Computed values

Formula & Space group & Theory & Remark & Result \\
\hline
Mg3CdZn4O8 & Pm, no. 6 & DFT-PBEsol & doubtful: it includes the strain energy of another functional's geometry & ΔH_f -1.92 eV/atom \\
SnSb7 & R3m & DFT (LDA) & - & bulk modulus B_0 47 GPa \\